Calculated properties

crystal, space group, system, theory, remark, result
TlTeS, #1, under biaxial strain of +0.75% in the (001) plane, DFT (r2SCAN), -, volume 32 Å^3/atom
BaCdOPo, P63mc, -, DFT (r2SCAN), without LO-TO splitting, ω_max(Γ) 492 cm^-1
Ti2InN, R-3m, -, rev-vdW-DF2, -, volume 15 Å^3/atom
LaFeF6, Fm-3m, +1.6% biaxial strain in the (110) plane, CAM-B3LYP, -, volume 20 Å^3/atom
RbBaF3, #161, -, DFT (r2SCAN), -, enthalpy of formation -3.6 eV atom⁻¹
Mg2Zn2Se3Te, #8, -, DFT (r2SCAN), -, volume 26 Å^3/atom
Zr3TiO, #221, -, PBEsol+DMFT, -, long-time d-shell moment in the paramagnet (maximum over sites) 0.259 Bohr magnetons; max. d-shell μ_inst 1.661 Bohr magnetons; quasiparticle mass enhancement 1/Z 1.125
CdLuAsS, #160, -, DFT (PBEsol), -, directionally averaged hole effective mass (harmonic mean) 1.171 m₀; modulus of rigidity (Hill average) 10.66 GPa; Hill-averaged Young's modulus 29.93 GPa; elastic stiffness constant C11 66.26 GPa; elastic stiffness constant C12 41.00 GPa
Mg6AgZn, I4/mmm, -, mBEEF, -, volume 20 Å^3/atom
MnZn2CoSe4, #111, uniaxial strain ∥ [001]: +1.5%, hybrid DFT (HSE06), -, lowest optical phonon frequency at Γ (imaginary shown as negative) 64.86 cm^-1
ZrPtZn, P-62m, -, hybrid DFT (HSE06), -, lowest optical phonon frequency at Γ (imaginary shown as negative) 94.67 cm^-1
Mg3Ir2RhIn3, #189, -, hybrid DFT (HSE06), -, volume 17 Å^3/atom
AgPt, #129, superlattice with a 4 + 4 repeat, hybrid DFT (HSE06), -, computed bandgap 0.0 eV
CdZn3TeS3, #38, -, PBEsol+D3(BJ), doubtful: it includes the strain energy of another functional's geometry, mixing enthalpy with respect to Amm2 CdZn3S4 and Amm2 CdZn3Te4 84.34 meV atom⁻¹
InGa2N2As, #156, "+3.6% biaxial strain in (10-10), no Poisson relaxation", HISS, -, computed bandgap 0.0 eV
MnCo2Pd, P4mm, at 6 GPa, DFT (PBEsol), -, DOS within ~0.2 eV of EF 0.890 states/eV per atom; mean Fermi velocity ⟨vF⟩ 2.720 10⁵ m/s; near-EF spin polarization -15.07 %; largest local spin magnetic moment μ_spin 3.314 Bohr magnetons
Na3H2F, #139, -, DFT (PBEsol), -, volume 13 Å^3/atom
Sb4SeTe5, #12, -, rVV10, -, modulus of rigidity (Hill average) 20.55 GPa; Hill-averaged Young's modulus 51.56 GPa; ν_VRH 0.255
LuMoO4Cl, #2, -, DFT (r2SCAN), -, volume 17 Å^3/atom
Y2Au2Ga, Cmmm, -, HSEsol, -, computed bandgap 0.0 eV
Zn2InGa3O8, R-3m, -, TASK, -, CBM effective mass 0.28 m₀
CH5NO2, #7, under an applied pressure of 1 GPa, PET-MAD-S 1.6+D3(BJ) (machine-learned potential), without LO-TO splitting, ω_max(Γ) 3264 cm^-1
CoNiZnSi, #216, -, DFT (PBEsol), -, volume 11 Å^3/atom
As2Te5, #43, -, DFT (r2SCAN), doubtful: it relaxed to a cell whose proportions differ from the given one's by over 8%, directionally averaged hole effective mass (harmonic mean) 1.377 m₀